Calculated properties

With RPA@r2SCAN, we obtain for NaLiTlPO4 [I-4] an enthalpy of formation of -2.17 eV/atom. With DFT-r2SCAN, we obtain for AlPdLu [Pnma] ([001] axis strained by +3%, remaining dimensions unchanged) a DOS within ~0.4 eV of EF of 0.437 states/eV per atom, an E_strain of 7.433 meV/atom and a stress along the uniaxial loading direction (positive for tension) of 4.110 GPa. Calculations on PdYSi [P63/mmc] with DFT-PBEsol yield a mass density of 6.584 g/cm^3, an avg. NN distance rNN of 2.656 Å, a lattice parameter a of 4.265 Å, a cell length c of 7.154 Å and a mean bond length between the Pd site and its 3 nearest neighbours of 2.462 Å. Calculations on Mo2W3Nb4 [P-3m1] with r2SCAN+SOC yield a DOS within ~0.2 eV of EF of 0.553 states/eV per atom. With AM05, we obtain for Pd4SrO8 [R-3m] (-3% equibiaxial strain in (0001)) an E_strain of 16.74 meV/atom and a half-trace of the in-plane stress tensor (compression negative) of -6.194 GPa. Calculations on Mo5Hf [Cmmm] with DFT-r2SCAN yield a Debye temperature (elastic) of 401.7 K. With DFT-r2SCAN, we obtain for ordered GaSb0.25As0.75 [P63mc] a mass density of 5.358 g/cm^3, an avg. NN distance rNN of 2.482 Å, a lattice parameter a of 8.157 Å, a cell length c of 6.727 Å and a mean bond length between the As site and its 4 nearest neighbours of 2.471 Å. With SevenNet-l3i5 (machine-learned potential), we obtain for ordered AuGaTe0.25Se1.75 [Pm] a lowest optical phonon frequency at Γ (imaginary shown as negative) of 29.92 cm^-1. Calculations on In2Li2YCa [P-3m1] with PET-OMat-S (machine-learned potential) yield an incompressibility of 31 GPa. Calculations on ScInSe2 [R-3m] with SevenNet-0 (machine-learned potential) yield a lowest optical phonon frequency at Γ (imaginary shown as negative) of 36.17 cm^-1. Calculations on Fe4Hf5Ge [P4/mmm] with MACE-MPA-0 (machine-learned potential) yield a lowest optical phonon frequency at Γ (imaginary shown as negative) of 30.75 cm^-1. With DFT-HSE06, we obtain for NbSrPSe2 [P4/mmm] (remark: doubtful) a DOS within ~0.2 eV of EF of 0.241 states/eV per atom.